Computed values

Crystal  Space group  System  Method  Remark  Result
LaHfBiO6  P312  -  SCAN  -  calculated energy band gap 2.16 eV
Al2PAs  Pmc21  -  PET-MAD-S 1.6 (machine-learned potential)  -  atomic volume 21.7 A^3/atom
K2TeCl4  I4/mmm  -  vdW-DF2  -  lowest Γ-point phonon frequency excluding acoustic modes (imaginary reported as negative) 55.56 1/cm
ScRuNiGa  F-43m  -  PET-OMat-S (machine-learned potential)  -  lowest Γ-point phonon frequency excluding acoustic modes (imaginary reported as negative) 179.0 1/cm
Y2SnAlC  P4/mmm  -  DFT (PBEsol)  -  C33 163.7 GPa; C44 68.58 GPa; Poisson's ratio (Hill) 0.267; polycrystalline P-wave velocity 5.421 km s⁻¹; transverse sound velocity v_t of the polycrystalline aggregate 3.055 km s⁻¹; Debye temperature from elastic wave velocities 374.6 K
RbSrAs  P4/nmm  -  hybrid DFT (HSE06)  -  calculated smallest valence-to-conduction band gap at the same k-point 1.627 eV
ordered Na0.25Li0.75Cl  Imm2  -  AM05  doubtful: it includes the strain energy of another functional's geometry  ΔH_mix relative to LiCl (P63/mmc) and NaCl (P63/mmc) 20.28 meV per atom
β-BaHfP2O8  -  (0001) in-plane biaxial strain of -1.5%  DFT (PBEsol)  -  total (electronic + ionic) dielectric constant 13.1
NbV3Ni8  Immm  (001) in-plane biaxial strain of +0.5%  DFT (r2SCAN)  -  atomic volume 11.8 A^3/atom
Ba2SrMgO  P4/mmm  -  DFT (LDA)  -  atomic volume 30.5 A^3/atom
SOCl2 (thionyl chloride)  P21/m  under 1 GPa  HSE03  -  calculated energy band gap 4.13 eV
ordered In0.25Al0.75As  P-43m  uniaxial [001] strain of -1.6%  PET-MAD-S 1.6 (machine-learned potential)  -  energy relative to the unstrained structure 1.067 meV per atom; uniaxial stress (tension positive) -0.925 GPa
Ag3Al  Pmm2  at the lattice parameters of Ag3In  MS-B86bl  doubtful: the cells may differ in a second way, such as a distortion that only some of them made, so their differences needn't come from the stated change  avg. Fermi velocity v_F 9.835 10⁵ m/s
Zr2Pd3Si  R-3m  -  N12  -  atomic volume 16.4 A^3/atom
ordered GaTe0.75Se0.25  P3m1  +1.5% shear, axes [0001] and [11-20]  HISS+SOC  -  calculated energy band gap 1.24 eV
Mg2HgZn2Te5  R3m  at 1 GPa  DFT (r2SCAN)  without LO-TO splitting  highest-frequency Γ mode without LO–TO splitting 292 1/cm